At the HSE06 with spin–orbit coupling level, SbSiTe3 in R-3 shows a thermopower of the undoped material at 600 K assuming DOS-proportional scattering of -540 μV K⁻¹ and a thermopower of the undoped material at 900 K assuming DOS-proportional scattering of -342 μV K⁻¹.

According to HSE06 with spin–orbit coupling, CaGe2 in P63mc has a thermopower of the undoped material at 300 K assuming DOS-proportional scattering of 22 μV K⁻¹, a thermopower of the undoped material at 600 K assuming DOS-proportional scattering of 57 μV K⁻¹ and a thermopower of the undoped material at 900 K assuming DOS-proportional scattering of 64 μV K⁻¹.